Computed values

We ran DFT-PBEsol on YTa2Rh3 in P4/mmm and found that its compression modulus is 158 GPa.
When HfW$_2$S$_2$Se$_4$ in #156 is calculated with rVV10, the compression modulus is 43 GPa.
When Ga$_4$BNP$_4$ in #8 is calculated with PET-OMAD-S (machine-learned potential), the compression modulus is 103 GPa.
When Sc$_6$Al$_2$CO in #225 is calculated with HSEsol, the compression modulus is 113 GPa.
When ZrRhAg$_2$ in #139 is calculated with DFT-PBEsol, the compression modulus is 163 GPa.
When Ba$_2$ScAsS$_6$ in #225 is calculated with DFT-PBEsol, the compression modulus is 60 GPa.
We ran DFT-PBEsol on RbK2F3 in Immm and found that its compression modulus is 25 GPa.
We ran PET-MAD-S 1.6 (machine-learned potential) on HfMoPt$_4$ in #47 and found that its compression modulus is 216 GPa.